Calculated properties

CaZnPb2As4 (I-4) was studied in HSE06 (remark: doubtful: the gap is so narrow that the bands may be inverted), where its direction-averaged hole mass mh (harmonic mean) equals 0.085 m_0.
Within r2SCAN-L, orthorhombic Mg3BeSeTe3 (#25) (remark: doubtful) is found to have a direction-averaged hole mass mh (harmonic mean) of 0.572 m_0.
Within LDA, cubic NbRhSi (#216) is found to have a direction-averaged hole mass mh (harmonic mean) of 0.376 m_0, a G_VRH of 84.21 GPa, a VRH Young's modulus of 223.1 GPa, an elastic tensor component C11 of 295.3 GPa and an elastic tensor component C12 of 170.4 GPa.
tetragonal AgRbK2OI2 (#107) was studied in PBEsol (remark: doubtful), where its direction-averaged hole mass mh (harmonic mean) equals 2.752 m_0.
Within PBEsol, orthorhombic Ca8SeSTe6 (#25) is found to have a direction-averaged hole mass mh (harmonic mean) of 0.355 m_0, a G_VRH of 7.98 GPa, a VRH Young's modulus of 22.14 GPa, a highest Γ-point phonon frequency of the simulation cell of 244.5 cm⁻¹, a ν (Hill average) of 0.388 and a longitudinal acoustic velocity (polycrystalline average) of 3.553 km/s.
Within WC, tetragonal Ba2SeH2 (#139) is found to have a direction-averaged hole mass mh (harmonic mean) of 1.539 m_0, a G_VRH of 18.74 GPa, a VRH Young's modulus of 48.33 GPa, an elastic tensor component C11 of 80.55 GPa and an elastic tensor component C12 of 15.25 GPa.
rhombohedral NaAgGa2O4 (#166) (1 + 1 superlattice) was studied in HSE06 (remark: doubtful), where its direction-averaged hole mass mh (harmonic mean) equals 8.878 m_0.
BeHg2Zn2S5 (R3m) was studied in MGGAC, where its direction-averaged hole mass mh (harmonic mean) equals 0.551 m_0.
Within N12, trigonal PbCdSnS3 (#156) is found to have a direction-averaged hole mass mh (harmonic mean) of 0.521 m_0.
Within LDA, monoclinic Cs2YSbTe4 (#10) is found to have a direction-averaged hole mass mh (harmonic mean) of 0.347 m_0.
LuSbO4 (P2/c) was studied in HSE06 (remark: doubtful), where its direction-averaged hole mass mh (harmonic mean) equals 2.738 m_0.
Within HSE06, cubic calcium silicofluoride (#225) (remark: doubtful) is found to have a direction-averaged hole mass mh (harmonic mean) of 4.819 m_0.
Within LDA, orthorhombic Cs2InGaH4 (#38) is found to have a direction-averaged hole mass mh (harmonic mean) of 0.229 m_0.
tetragonal mercury(II) cyanamide (#122) was studied in PBEsol (remark: doubtful), where its direction-averaged hole mass mh (harmonic mean) equals 1.432 m_0.
Within MS-B86bl, tetragonal LiKSSe4 (#82) (remark: doubtful) is found to have a direction-averaged hole mass mh (harmonic mean) of 1.712 m_0.
rhombohedral YScIn2N4 (#166) was studied in MVS, where its direction-averaged hole mass mh (harmonic mean) equals 0.642 m_0.